compound, symmetry, theory, energy above the convex hull [meV/atom], cohesive energy per atom [eV atom⁻¹], ρ_calc [g/cm^3], energy of formation including the spin-orbit interaction [eV atom⁻¹]
AgBi₆O₄(PO₄)₄, "P1̄, No. 2", DFT-r2SCAN, 0.0, 4.65, 7.13, -1.750